According to r²SCAN, cubic SrPt3Rh4O12 (space group Im-3, No. 204) has a reflectivity (450 nm) of 36 %, a reflectivity (550 nm) of 37 %, a reflectivity (633 nm) of 29 % and a reflectivity (650 nm) of 29 %.

At the r2SCAN+rVV10 level, Au2BiSb (space group R-3m) shows a formation energy of 0.01 eV atom⁻¹.

At the r²SCAN level, orthorhombic Sr2CaPd (space group Cmcm, No. 63) shows a calculated E_g of 0.00 eV.

According to HSE06, triclinic C23H34O3 (space group P1, No. 1) has a calculated smallest valence-to-conduction band separation at the same k-point of 4.74 eV and a calculated E_gap with SO coupling of 4.71 eV.

According to r2SCAN shifted to the HSE06 gap, cubic Rb4SrCd3F12 (space group Im-3m, No. 229) has a photon energy hν at the 10 per micron onset of direct absorption of 7.49 eV, an α_dir(589 nm) of 0.00 per μm and an ideal solar cell efficiency for a 0.5 μm thick absorber with direct absorption only of 0.0 %.

According to r²SCAN, tetragonal PdAu2 (space group I4/mmm, No. 139) has a ⟨V_Bader⟩(Pd) of 15.1 Å³ and a ⟨V_Bader⟩(Au) of 17.4 Å³.

At the HSE06 level, trigonal Rb3PaGe2O8 (space group P-3m1, No. 164) shows a calculated smallest valence-to-conduction band separation at the same k-point of 4.53 eV, a calculated E_gap with SO coupling of 4.40 eV and a calculated minimum direct band gap with spin-orbit coupling of 4.41 eV.

At the r²SCAN level, orthorhombic Mg3Au3Zn2 (space group Immm, No. 71) shows a shear modulus of 19.4 GPa, a Young's modulus E of 54.2 GPa, a lateral contraction ratio ν of 0.40, a crystal density of 9.79 g/cm^3, a B of 85.8 GPa and a universal anisotropy of 26.

According to r2SCAN+rVV10, triclinic CeCl6F2 (space group P-1, No. 2) has an electron effective mass at 3° from the b axis of 14 mₑ.

According to r²SCAN, tetragonal Cu12Zn3Si (space group P4/mmm, No. 123) has a ρλ along the worst axis of 9.55 ×10⁻¹⁶ Ω m².

According to r²SCAN, Ba2Pd8As (space group Amm2) has an As quadrupolar coupling magnitude of 22.4 MHz and a frequency of the uppermost As NQR line of 12.7 MHz.

According to r²SCAN, rhombohedral KYO2 (space group R-3m, No. 166) has a V_zz(K) of -4.04 ×10²¹ V/m², a K-site field-gradient asymmetry parameter of 0.00, a K quadrupolar coupling magnitude of 5.88 MHz, a frequency of the uppermost K NQR line of 2.94 MHz, a V_zz(Y) of 8.38 ×10²¹ V/m² and an Y-site field-gradient asymmetry parameter of 0.00.

At the r2SCAN+rVV10 level, monoclinic La3AuTe2 (space group C2/m, No. 12) shows an orbital-resolved DOS at E_F for La 5d (eV⁻¹ per La atom) of 1.27, an orbital-resolved DOS at E_F for La 4f (eV⁻¹ per La atom) of 0.13, an orbital-resolved DOS at E_F for Au 5d (eV⁻¹ per Au atom) of 0.058, an orbital-resolved DOS at E_F for Te 5s (eV⁻¹ per Te atom) of 0.010 and an orbital-resolved DOS at E_F for Te 5p (eV⁻¹ per Te atom) of 0.11.

At the r²SCAN level, tetragonal Y2Cu3Ga4Al (space group P-4m2, No. 115) shows an ε″ (interband, 0.5 eV) of 55, an ε″ (interband, 0.75 eV) of 32, an ε″ (interband, 1 eV) of 21, an ε″ (interband, 1.25 eV) of 18, an ε″ (interband, 1.5 eV) of 18 and an ε″ (interband, 2 eV) of 17.

According to r²SCAN, orthorhombic Y5Co2Sb (space group Fmmm, No. 69) has a Co–Co nearest-neighbor distance of 2.29 angstrom, a distance between the nearest yttrium and cobalt atoms of 2.83 angstrom and a distance between the nearest yttrium and antimony atoms of 3.22 angstrom.

At the r²SCAN level, Y8Ga3Se4S (space group R-3m) shows a distance between the nearest yttrium and gallium atoms of 2.86 angstrom, a distance between the nearest yttrium and sulfur atoms of 2.86 angstrom and a distance between the nearest yttrium and selenium atoms of 2.91 angstrom.